Simulation summary

r2SCAN meta-GGA predicts that an As atom occupying a Si lattice site (next to 1 Mo, 5 Si and 4 W) in W3MoSi8 [Cmmm] (1 in 16) has a near-Fermi-level density of states (DOS, window half-width ≈ 0.4 eV) of 0.147 states/eV per atom.